DFT results

Ta(NMe2)5 adsorbed on bare monoclinic ZrO2(-111), molecular adsorption, coverage 0.75 nm⁻²; r2SCAN+rVV10 (remark: partly dissociated, with a bond stretched by over 18%); min. d(N–Zr), adsorbate N to surface Zr: 2.34 Å; min. d(Ta–O), adsorbate Ta to surface O: 1.98 Å; largest Ta-N bond length change, adsorbed minus free molecule: 0.424 Å; largest C-N bond length change, adsorbed minus free molecule: 0.039 Å; largest C-H bond length change, adsorbed minus free molecule: -0.015 Å